DFT results

| Formula | Symmetry | System | Functional | Conduction band minimum below the vacuum level [eV] |
|---|---|---|---|---|
| monoclinic InAlO3 | Cc | (010) surface, film thickness 12.1 Å | RPBE | 4.14 |
| Sc2GaN3 | P-3m1 | (10-10) surface, 5.4 Å film | rev-vdW-DF2 | 3.58 |